Simulation summary

r2SCAN predicts that Zr₂Ag in contact with AlGaN₂(101̄0) has an interfacial energy per unit area (γ_int) of -1.34 J m⁻².

r2SCAN predicts that ScSb in contact with β-Ga₂O₃(001) has an interfacial energy per unit area (γ_int) of -2.11 J m⁻².

r2SCAN gives VSi₂ in contact with 6H-SiC(0001) an interfacial energy per unit area (γ_int) of 2.46 J m⁻².

r2SCAN predicts that Cu₂Sb in contact with GaN(101̄0) has an interfacial energy per unit area (γ_int) of 1.53 J m⁻².

r2SCAN predicts that YGa₂ in contact with 3C-SiC(001) has an interfacial energy per unit area (γ_int) of 1.38 J m⁻².

r2SCAN predicts that Pt₂Ge in contact with β-Ga₂O₃(100) has an interfacial energy per unit area (γ_int) of 1.61 J m⁻².

r2SCAN gives ZrBi on 4H-SiC(0001) an interfacial energy per unit area (γ_int) of 1.56 J m⁻².

r2SCAN predicts that ScFe2 on α-Ga2O3(0001) has an interfacial energy per unit area (γ_int) of -4.25 J m⁻².